KRb3Ge2As4 in Cm
functional: rSCAN
remark: doubtful: it includes the strain energy of another functional's geometry
energy of mixing ΔE$_{mix}$ (reference states: Rb$_2$GeAs$_2$ and K$_2$GeAs$_2$, both in space group Ibam): 2.357 meV/atom